First-principles data

* orthorhombic Mo3Ga2B2 (space group Immm): DFT-PBEsol (remark: doubtful: the cell and its end members may not have kept one structure) enthalpy of mixing ΔH_mix from the Immm end members Mo3B4 and Mo3Ga4 304.7 meV per atom
* Mo3GaB3 (space group Imm2): DFT-PBEsol (remark: doubtful: the cell and its end members may not have kept one structure) enthalpy of mixing ΔH_mix from the Immm end members Mo3B4 and Mo3Ga4 36.43 meV per atom